Simulation summary

With RPBE//r2SCAN+rVV10, we obtain for the etch step *OH + *OH → *O + H2O(g) (H2O forming from OH and a neighbouring OH; once the site has reacted with 2 HF) on unpassivated β-Ga2O3 (010) surface (periodic slab with a lateral area of 1.37 nm²) (remark: not checked against measurements; a higher saddle may lie on the way; the initial surface may have a lower form; the product is barely a minimum; the saddle covers only a later part of the step; the saddle covers only part of the step; the surface is metastable, as it has a lower form) an E_a,rev (from adsorbed products) of 0.08 eV.